{"compound": "substitutional Cl at the O site in low-density amorphous InGaZnO4 (ρ = 5.53 g/cm³)", "method": "DFT-r2SCAN", "remark": "a learned potential made the glass; not checked against measurements; a lower hop is often missed; one hop doesn't show how mobile it is; the sites that gave a value needn't be typical", "standard deviation across sites of the lowest single-hop activation energy of Cl, charge +1 [eV]": 0.40}
{"compound": "Pca2₁ HfO2 with Mg on 6.25% and W on 6.25% of the cation sites", "system": "stress-free, single Hf28Mg2W2O64 special quasirandom structure, collective polarization reversal through the nonpolar tetragonal intermediate", "method": "DFT-PBEsol", "remark": "the same calculation in r2SCAN+rVV10 missed its lab check; the tetragonal structure is distorted; real films switch at far lower fields", "Ec,int from the path's maximum slope, forward direction [MV/cm]": 15.6, "backward intrinsic coercive field (maximum-slope estimate from the switching path) [MV/cm]": 17.2}
{"compound": "CoCp2 adsorbed on α-cristobalite SiO2(101) with 4.9 F per nm²", "system": "coverage 0.61 per nm², intact", "method": "rev-vdW-DF2//r2SCAN+rVV10", "remark": "not checked against measurements", "adsorption energy (negative if bound) [eV]": -0.37}
{"compound": "hexagonal molybdenum monophosphide", "space_group": "P-6m2, #187", "system": "Si substitutional on P (Si_P)", "method": "PBEsol on r2SCAN geometries", "remark": "not checked against measurements", "defect formation energy of dissolved Si, chemical potentials fixed by bulk Si and bulk P [eV]": 0.73}
{"compound": "deposition of Ti5Si3(s) from 5 Ti(CH3CH(CH3)O)4(g) and 3 Si2H6(g) with release of 20 CH3C(CH3)O(g), 13 H2(g) and 3 SiH4(g)", "method": "RPBE//rev-vdW-DF2", "remark": "this method missed its lab check, putting depositions too far uphill", "reaction energy from total electronic energies [eV]": 23.39, "ΔrG at 200 °C, pi = 1 bar for every gas [eV]": -0.33, "ΔrG at 300 °C, pi = 1 bar for every gas [eV]": -4.50, "ΔrG at 400 °C, pi = 1 bar for every gas [eV]": -8.67}
{"compound": "gaseous HfH2F2", "method": "ωB97X-D3(BJ)", "net dipole moment [D]": 0.32}
{"compound": "Re single atom + V_S(top) in free-standing GaS monolayer", "method": "r2SCAN+rVV10", "remark": "this method missed its lab check", "E_bind at the most favourable binding site, free-atom reference, positive when bound [eV]": 6.51, "ΔE at the most stable site vs. bulk Re [eV]": 1.45, "energy relative to an adatom on the pristine sheet at its deepest site [eV]": -6.14}
{"compound": "Si dangling bond (backed by three C) with added O near the interface of nitrided SiO2 on the polar faces of 4H-SiC", "system": "0.7 Å from interface 1 into the 4H-SiC, Si-face (0001) 4H-SiC in contact with nitrided SiO2", "method": "DFT-HSE06", "remark": "one site in one model; the site was built around H, so may be tight; a lower structure may be missing; not checked against measurements", "Eb(O) at constant q = 0 (vs. free O atom, Eb > 0 means bound) [eV]": 4.74}
{"compound": "the gas-phase protolysis WH3(O)Cl + H2 → WH4(O) + HCl", "method": "collision-limit rate theory on ωB97M-V//ωB97X-D3(BJ)", "remark": "this method missed its lab check on rates; no saddle was found, and the real rate may be far lower", "upper limit to log10 of the reaction efficiency k/k_coll at 100 °C (high-pressure limit)": -24.3, "upper limit to log10 of the reaction efficiency k/k_coll at 200 °C (high-pressure limit)": -19.0, "upper limit to log10 of the reaction efficiency k/k_coll at 300 °C (high-pressure limit)": -15.6, "upper limit to log10 of the reaction efficiency k/k_coll at 400 °C (high-pressure limit)": -13.2}
{"compound": "BH3* on Pt(111)", "method": "detailed balance with unit sticking on RPBE//rev-vdW-DF2", "remark": "the same calculation in rev-vdW-DF2 missed its lab check on binding energies", "log10(k_des/s⁻¹) at 200 °C": -1.7, "log10(k_des/s⁻¹) at 300 °C": 1.5, "log10(k_des/s⁻¹) at 400 °C": 3.7}
{"compound": "hexagonal aluminium nitride", "space_group": "P63mc, #186", "system": "Cr replacing Al at a screw-type threading dislocation with a c-type Burgers vector, b = [0001], u = [0001], lowest-energy core of those found, linear defect density 1/(10.0 Å)", "method": "HSE06 on r2SCAN geometries", "remark": "the same calculation in r2SCAN missed its lab check in Si", "Eb to the dislocation (Eb > 0 attractive), EF − E_VBM = 1.8 eV [eV]": 1.33, "Eb to the dislocation (Eb > 0 attractive), EF − E_VBM = 3.94 eV [eV]": 2.96}
{"compound": "transport of a substitutional Zn atom with an accompanying vacancy on the Ni sublattice along the Σ3 (111)[1-10] symmetric tilt grain boundary of CsCl-prototype NiAl", "method": "DFT-PBEsol", "remark": "not checked against measurements; a lower path may exist", "migration activation energy Ea,m parallel to [1-10] [eV]": 2.52, "migration activation energy Ea,m parallel to [11-2] [eV]": 2.52, "excess migration barrier over bulk for the easiest direction [eV]": -0.15, "migration barrier in the easiest direction minus the bulk's, plus the segregation energy [eV]": -0.83}
{"compound": "gaseous Fe(C2H4)(CO)4", "system": "name: tetracarbonyl(ethylene)iron", "method": "binary-encounter-Bethe (BEB) theory on G0W0 levels//ωB97X-D3(BJ)", "remark": "not checked against measurements", "kiz (Maxwellian, Te = 2 eV) [m³/s]": 5.7e-16, "kiz (Maxwellian, Te = 3 eV) [m³/s]": 3.9e-15, "kiz (Maxwellian, Te = 5 eV) [m³/s]": 2.4e-14, "kiz (Maxwellian, Te = 10 eV) [m³/s]": 1.3e-13}
{"compound": "amorphous In-Ga-Zn-O (In:Ga:Zn = 2:3:1)", "system": "Ga atom (neighbours O at 1.84, 1.85 and 1.86 Å; H at 1.56 Å; nearest metal Ga at 3.13 Å; 1.56 Å from the defect) at an O vacancy holding two H (charge 0; as two H on metals; the missing O was bonded to 1 In and 2 Ga; nearest metals Ga at 2.0 Å, In at 2.1 Å, Ga at 2.5 Å, In at 3.0 Å and Ga at 3.4 Å)", "method": "DFT-r2SCAN", "remark": "not checked against measurements; a learned potential made the glass; with the core hole its sign may differ", "initial-state gallium 1s core-electron binding energy minus its mean value in the film without defects [eV]": -0.24, "initial-state chemical shift of the Ga 1s XPS binding energy from the same atom's defect-free value [eV]": 0.07}
{"compound": "GeS2 glass", "system": "reaction S-S + NH3 → S-NH2 + H-S of one molecule with one S-S bond, at one 2.05 Å bond picked for a low transition state and for a low product, with the attacked S bonded to 1 S and 1 Ge, and the leaving S to 1 S and 1 Ge at an angle of 104° to the bond", "method": "r2SCAN on r2SCAN+rVV10 geometries", "remark": "the same calculation in r2SCAN+rVV10 missed its lab check on reaction energies; a learned potential made the glass; other bonds change too", "ΔrE relative to the infinitely separated molecule and glass, negative if exoergic [eV]": -0.22}
{"compound": "Ti3SiC2", "space_group": "P63/mmc", "system": "O migration by the interstitial mechanism, at rest O takes a site of C and pushes that atom out", "method": "r2SCAN+rVV10 on rescaled r2SCAN geometries", "remark": "not checked against measurements; the lowest interstitial has a host atom off its site, which may take a high barrier to reach; reaching this path from the most stable site may cost more", "activation energy for migration in the (001) plane neglecting zero-point energy [eV]": 1.23, "activation energy for migration in the (001) plane including r2SCAN zero-point energy [eV]": 1.21}
{"compound": "the aqueous cleavage of the Si-N bond of Si(NH2)2(OH)-NH2 (a cluster model of silicon nitride) by F⁻ with NH4⁺", "system": "3 further explicit waters, etchant at 1 mol/L, its parts already together, associative path", "method": "ωB97M-V/SMD//B3LYP-D4", "remark": "this method missed its lab check; the change with temperature is unreliable; ωB97M-V's Si-N barriers are far below those from measured etch rates", "Gibbs free energy of activation ΔG‡ at 80 °C for the greatest climb from the reactants or any previously reached minimum [kJ/mol]": 38.5, "log10 of the per-bond transition state theory rate in s⁻¹ at 80 °C with 1 M preformed etchant complex": 7.2}
{"compound": "ordered Hf0.5Zr0.5O2", "space_group": "Pc, #7", "system": "S substitutional on O (S_O), on the O sublattice with 2 Hf and 1 Zr neighbours, average bond length 2.11 Å, total magnetization 1 μB for q = +3 and 0 μB for q = +2, in a metastable structure at q = +2", "method": "DD-r2SCAN + one-dimensional multiphonon theory with HSE06 coupling", "remark": "one charge is never the lowest (negative U); the carrier changes its orbital on the way; the host also self-traps holes; from an extrapolated curve; other routes probably dominate; such values missed their lab check badly, and real capture can be far faster", "direct multiphonon hole capture cross-section at 300 K, charge state +2 [cm²]": 2.8e-21}
{"compound": "unsupported (10-10) nanosheet of 6 cation layers taken from the wurtzite polymorph of AlN (P6_3mc)", "system": "dopants in the second cation layer: 1 Y for Al in a bare 3×2 cell of 92 Å²", "method": "r2SCAN+rVV10", "remark": "not checked against measurements", "average ECN of Y": 4.0, "mean Y bond distance [Å]": 2.200, "mean QTAIM charge of Y [e]": 1.96, "mean bond-vector change far from the dopant atoms [Å]": 0.00}
{"compound": "monoclinic HfO2", "space_group": "P21/c", "system": "Sr on Hf's site next to W on Hf's site, charge +1, spin 1/2, about C1 symmetry, nucleus: W with 7 O at 1.80 to 2.24 Å, part of the defect, 3.87 Å from the atom with the most spin", "method": "DFT-HSE06", "remark": "transition-metal guests' couplings missed their lab check; this charge is never the stable one; the isotropic part lacks core polarization; in a test radical the isotropic part was over 25% off the all-electron value", "axial hyperfine parameter b for ¹⁸³W (with A∥ = a + 2b) [MHz]": 0.04}
{"compound": "monoclinic zirconium oxide", "space_group": "P21/c, #14", "system": "pair made of a Hf substitutional on Zr and a N substitutional on O (Hf_Zr–N_O), charge +2, spin 1/2, on the O site with 3 Zr at a mean 2.09 Å, about C1 symmetry, nucleus: Zr with 7 O at 2.03 to 2.29 Å, 3.12 Å from the atom with the most spin", "method": "DFT-HSE06", "remark": "the isotropic part lacks core polarization", "⁹¹Zr dipolar hyperfine term T (A∥ = a_iso + 2T) [MHz]": -2.94}
{"compound": "a single Os adatom on Pd(100)", "method": "RPBE", "remark": "the same calculation in r2SCAN+rVV10 missed its lab check on barriers; the adatom is metastable, as it's lower once it enters or rearranges the surface; the program warned about an electronic state; the slab's magnetism may be an artefact", "exchange-mechanism migration barrier of the adatom at the surface [eV]": 0.217}
{"compound": "clean Ir(111)", "system": "N atom (bonded to 2 C and Al, and to Ir of the surface; one of 2 alike) of intact adsorbed Al(NMe2)3, adsorption density 0.98 nm⁻²", "method": "r2SCAN+rVV10", "r(N-C) [Å]": 1.47, "r(N-Al) [Å]": 1.93, "N(adsorbate)-Ir(surface) bond distance [Å]": 2.17, "height z (z = 0 at the top heavy atom of the adsorbate-free surface) [Å]": 2.3}
{"compound": "reaction Rh(acac)(cod)* → Rh(CH3C(O)CHC(CH2)O)(cod)* + H* on Rh(111) precovered with 7.6 O per nm²", "system": "1.57 nm² cell, acac: acetylacetonate, cod: 1,5-cyclooctadiene", "method": "harmonic transition-state theory on rev-vdW-DF2", "remark": "this method missed its lab check on clean surfaces' barriers; the layer rearranges into a higher form than its reference, and a lower one may exist; the layer has a lower arrangement that the search missed; the search may have missed a lower arrangement of the layer; may be too fast, as any rise to the separated fragments isn't counted", "log10 of the forward rate coefficient in s⁻¹ at 200 °C": 4.4, "log10 of the forward rate coefficient in s⁻¹ at 300 °C": 5.7, "log10 of the forward rate coefficient in s⁻¹ at 400 °C": 6.6}
{"compound": "hydroxylated α-Al2O3(0001), with 15.3 bridging OH per nm²", "system": "surface O atom (bonded to 2 Al, and to Al of the adsorbate; accepting an H bond from O; 0.1 Å below the adsorbate-free surface's top heavy atom) beside the adsorbed product of the step O-AlMe(OiPr)* + O3 → O-Al(OiPr)(OOOMe)* (earlier: AlMe2(OiPr) monomer binds at O-H and loses Me as CH4), coverage 0.73 per nm²", "method": "r2SCAN on r2SCAN+rVV10 geometries", "remark": "the product may have lower forms", "atoms-in-molecules (AIM) charge on O in the ground state [e]": -1.64, "Bader charge of O with the core hole (hole charge included) [e]": -0.92}
{"compound": "gallium zinc oxide (amorphous, 5 Ga per 1 Zn)", "system": "Ga atom (bonded to 4 O; to 5 O without the defect; 2.23 Å from the defect) at an O vacancy (charge +2; the missing O was bonded to 3 Ga; nearest metals Ga at 1.6 Å, Ga at 2.2 Å, Ga at 2.6 Å, Ga at 3.3 Å and Ga at 3.4 Å)", "method": "LAK on r2SCAN geometries", "remark": "such values missed their lab check; a learned potential made the glass; includes a lasting rearrangement of the glass", "gallium-71 quadrupolar coupling C_Q [MHz]": -19.4}
{"compound": "otherwise bare GaN(11-20) surface", "system": "reaction N2H4(g) + H* → N2H3* + H2(g) (exchange with a surface group; the molecule's H atom bonds to the surface group's H atom, and the rest of the molecule stays on the surface) at a surface Ga atom, lateral cell size 1.14 nm²", "method": "rev-vdW-DF2//r2SCAN+rVV10", "remark": "not checked against measurements", "adsorption energy prior to reaction (negative values indicate binding) [eV]": -1.88, "E(separated products) − E(separated reactants) [eV]": -0.68, "energy of the adsorbed products relative to the separated reactants, prior to desorption [eV]": -0.80, "desorption energy of the gas-phase product [eV]": 0.11}
{"compound": "tetragonal Ti2CN", "space_group": "I41/amd, #141", "system": "Sc substitutional on Ti (Sc_Ti), ordered phase of the alloy", "method": "DFT-r2SCAN", "remark": "not checked against measurements", "defect formation energy of dissolved Sc, chemical potentials fixed by bulk Sc and bulk Ti [eV]": 0.26}
{"compound": "Cl_i in a-In-Zn-O (In:Zn = 1:5)", "system": "electron chemical potential at the CBM, ½Cl2 as the reservoir", "method": "HSE06 (relaxed in HSE06)", "remark": "a learned potential made the glass; not checked against measurements", "standard deviation of the formation energy over sites, charge state -1 [eV]": 0.38}
{"compound": "beta-trisilicon tetranitride", "system": "pair made of a Ti substitutional on Si and a H interstitial defect (Ti_Si–H_i), net magnetization 0 μB (q = -1), 1 μB (q = -2)", "method": "HISS", "remark": "from an extrapolated curve; such barriers missed their lab check, and real ones can be far lower", "classical electron capture barrier at charge -1 from the configuration coordinate diagram [eV]": 0.31}
{"compound": "hexagonal tungsten monocarbide", "space_group": "P-6m2, #187", "system": "interstitial N diffusion, N on the C site with that C atom displaced, slowest direction (nearly isotropic)", "method": "r2SCAN+rVV10 + harmonic transition-state theory on rescaled r2SCAN geometries and vibrations", "remark": "not checked against measurements; a lower path may have been missed; most of the impurity would be trapped at vacancies, so a measured diffusivity would be lower", "log10 of the diffusion coefficient in m²/s at 100 °C": -38.9, "log10 of the diffusion coefficient in m²/s at 400 °C": -24.1, "log10 of the diffusion coefficient in m²/s at 800 °C": -17.2, "activation energy for diffusion from the Arrhenius slope at 400 °C [eV]": 2.47, "log10 of the diffusion pre-exponential factor D0 (m²/s) at 400 °C": -5.6}
{"compound": "dimerized Si(100)-(2×1) with one terminal Si-H bond per dimer atom", "system": "etch step (*Si)2(*SiH)Si• + SF4(g) → (*Si)2(*SiH)SiF + SF3(g) (the dangling bond taking F from SF4), 1.18 nm² slab model", "method": "HSE06-D3(BJ)//r2SCAN+rVV10 with a ωB97M-V cluster correction", "remark": "r2SCAN+rVV10 missed its lab check on barriers; its electronic state is in doubt; semilocal DFT tends to lower or remove radicals' barriers", "reverse activation barrier with respect to the adsorbed final state [eV]": 1.91}